Computed values

Within band alignment (HSE06, as a correction to r2SCAN+rVV10), the (120) surface of Y2WO6 (P212121) (remark: about 0.3 eV less on a face of like energy) is found to have a min(CBO, VBO) with respect to rutile TiO$_{2}$ (HSE06) of -0.48 eV and an energy barrier for hole transfer from rutile-phase TiO$_{2}$ calculated with HSE06 of -0.48 eV.